Calculated properties

[RPBE//rev-vdW-DF2] CH2CHCHCO* on Ru(0001) (remark: the same calculation in rev-vdW-DF2 missed its lab check): ΔE_ads (negative for stable adsorption) = -1.76 eV, E_form (ref. CH4(g), H2O(g), H2(g)) = 4.96 eV
[RPBE//rev-vdW-DF2] SiHCl3* on Co(0001) (remark: the same calculation in rev-vdW-DF2 missed its lab check; some starts fell apart, so it may be short-lived): ΔE_ads (negative for stable adsorption) = 0.34 eV, E_form (ref. HCl(g), SiH4(g), H2(g)) = -1.81 eV
[rev-vdW-DF2] atomic F adsorbed on bare β-Mo2N(001), coverage 0.69 per nm² (remark: the same calculation in r2SCAN+rVV10 missed its lab check; the surface is metastable, as it has a lower form; a bond of the surface opens): binding energy to the surface (negative if bound) = -5.26 eV, E_ads (vs. ½ F2) = -4.07 eV
[rev-vdW-DF2] HCN adsorbed on the Co/Si termination of CoSi(100) (remark: this method missed its lab check): ΔE_ads (negative for stable adsorption) = -1.27 eV, E_form (ref. CH4(g), NH3(g), H2(g)) = 1.94 eV
[rev-vdW-DF2] aniline adsorbed on bare Mo(110), coverage 0.89 per nm², intact (remark: the same calculation in r2SCAN+rVV10 missed its lab check): binding energy to the surface (negative if bound) = -3.16 eV
[HSE06-D3//r2SCAN+rVV10] GaMe3 adsorbed on hydroxylated hexagonal La2O3(0001), with 10.0 OH per nm², coverage 0.83 per nm², intact (remark: not checked against measurements; one of several forms of this termination; the surface is metastable, as it has a lower form; a bond of the surface opens): binding energy to the surface (negative if bound) = -1.79 eV
[ωB97M-V//r2SCAN+rVV10] hexafluorobutadiene adsorbed on bare anatase TiO2(101), coverage 0.86 per nm², intact (remark: not checked against measurements; at best metastable, as a reacted form is lower in r2SCAN+rVV10): binding energy to the surface (negative if bound) = -0.87 eV
[r2SCAN+rVV10] AlCl3 adsorbed on bare TiN(100), coverage 0.86 per nm², intact (remark: this method missed its lab check; counts from the monomer, though the vapour can be largely dimers): binding energy to the surface (negative if bound) = -3.01 eV